{"compound": "GeS2Se6Sn3", "space_group": "P3m1, No. 156", "system": "+2.4% uniaxial strain along [1-100], other dimensions held", "method": "rVV10", "calculated band gap [eV]": 0.00}
{"compound": "AgCuO4Sr2", "space_group": "C2/m, No. 12", "method": "HSE", "calculated band gap [eV]": 1.44}
{"compound": "Cd2K2OSe2", "space_group": "C2/m, No. 12", "system": "+3% biaxial strain in the (010) plane", "method": "sX-LDA", "calculated band gap [eV]": 1.84}
{"compound": "KLi2RbSe2", "space_group": "P4mm, No. 99", "system": "on the lattice of RbKLi2S2", "method": "DD-r²SCANH", "calculated band gap [eV]": 4.81}
{"compound": "YBiO2Se", "space_group": "I4mm", "method": "GGA-PBEsol", "calculated band gap [eV]": 1.58}
{"compound": "MgSn8", "space_group": "I4/mmm, No. 139", "system": "on the lattice of MgIn8", "method": "PBEsol+D3(BJ)", "calculated band gap [eV]": 0.00}
{"compound": "GeO4Sc2", "space_group": "R-3m, No. 166", "method": "HSE06+D3(BJ)", "calculated band gap [eV]": 0.00}
{"compound": "PbB2Se2S2", "space_group": "C2", "method": "HSE", "calculated band gap [eV]": 2.90}
{"compound": "HfO6SiSn2", "space_group": "R3, No. 146", "system": "-3% biaxial strain in the (0001) plane, other dimensions held", "method": "GW (G0W0@HSE06)", "calculated band gap [eV]": 3.08}
{"compound": "Ga4HfSb4Zr3", "space_group": "I4mm, No. 107", "method": "HISS", "calculated band gap [eV]": 0.00}
{"compound": "AlAsGa4P4", "space_group": "Imm2, No. 44", "system": "+1.6% biaxial strain in the (010) plane", "method": "DD-r²SCANH", "calculated band gap [eV]": 2.15}
{"compound": "AlHg2I4In", "space_group": "P1, No. 1", "system": "+1.5% biaxial strain in the (001) plane", "method": "N12-SX", "calculated band gap [eV]": 2.07}